First-principles data

At the r²SCAN with HSE06's shift level, a-ZnO-SnO2-Ga2O3 (40.6 mol% SnO2 and 4.2 mol% Ga2O3, balance ZnO) (remark: a learned potential made the glass) shows an index of refraction at 633 nm of 2.057.